Computed values

Formula	Case	Method	Remark	Result
bare (0001) β-Si3N4	surface N atom (bonded to H and 2 Si; 0.3 Å below the adsorbate-free surface's top heavy atom) beside reacted C2H6 (split into C2H5 (on Si) and H (on N)), areal coverage of 0.67 per square nanometer	PBEsol ΔSCF on r2SCAN+rVV10 geometries	its lab check passed, but had no case like this; the surface is metastable, as it has a lower form; other products may be lower	E_B(N 1s) (adsorbate-free surface E_vac = 0, calibrated to one experimental line) 404.26 eV; N 1s BE shift from the substrate signal 1.45 eV
bare monoclinic HfO2(001)	N atom (bonded to H and 2 C, and to Hf of the surface) of intact adsorbed HNMe2, coverage 0.95 per nm²	r2SCAN ΔSCF on r2SCAN+rVV10 geometries	its lab check passed, but had no case like this; the surface is metastable, as it has a lower form	E_B(N 1s) (adsorbate-free surface E_vac = 0, calibrated to one experimental line) 405.86 eV
hydroxylated monoclinic ZrO2(-111), with 4.5 bridging OH per nm²	N atom (bonded to 2 C and Sn, and to Zr of the surface; one of 2 alike) of intact adsorbed Sn(NMe2)4, coverage 0.75 per nm²	PBEsol ΔSCF on r2SCAN+rVV10 geometries	its lab check passed, but had no case like this; a bond of the surface opens	E_B(N 1s) (adsorbate-free surface E_vac = 0, calibrated to one experimental line) 403.05 eV
pristine AlN(10-10)	surface N atom (bonded to 3 Al, and to N of the adsorbate; 0.1 Å below the adsorbate-free surface's top heavy atom) beside intact adsorbed N2O, areal coverage of 1.08 per square nanometer	r2SCAN ΔSCF on r2SCAN+rVV10 geometries	its lab check passed, but had no case like this	E_B(N 1s) (adsorbate-free surface E_vac = 0, calibrated to one experimental line) 402.58 eV; N 1s BE shift from the substrate signal 1.47 eV; N 1s CLS in the initial-state approximation, relative to the substrate peak 1.03 eV; N 1s XPS shift due to final-state effects, measured from the substrate's own peak 0.44 eV